Calculated properties

With GGA-PBEsol, we obtain for K2TaNbO6 (P4/mmm, tetragonal) (applied [001]–[100] shear of +3.6%) (remark: doubtful) a mean electron effective mass of 0.39 electron masses.
With GGA-PBEsol, we obtain for Mg3Zn2CdS3Se3 (P31m, trigonal) ([0001] axis strained uniaxially by -1.2%) a mean electron effective mass of 0.15 electron masses.
Calculations on BePdF6 (R-3) with GGA-PBE (remark: doubtful) yield a mean electron effective mass of 3.46 electron masses.
Calculations on Mg2ZnCdO4 (P-4m2, tetragonal) ([110] axis strained uniaxially by +1%) with RPBE yield a mean electron effective mass of 0.25 electron masses.
With r2SCAN meta-GGA, we obtain for Si6GeC5 (P31m, trigonal) a mean electron effective mass of 0.34 electron masses.
With GLLB-SC, we obtain for HfTi3O8 (C222, orthorhombic) (-3% equibiaxial strain in (001)) a mean electron effective mass of 0.87 electron masses.
With GGA-PBE, we obtain for Li3PS4 (I-42m, tetragonal) (external pressure of 2.5 GPa) a mean electron effective mass of 1.07 electron masses.
Calculations on CdZn4S3Se2 (R3m, rhombohedral) with r2SCAN+rVV10 yield a mean electron effective mass of 0.16 electron masses.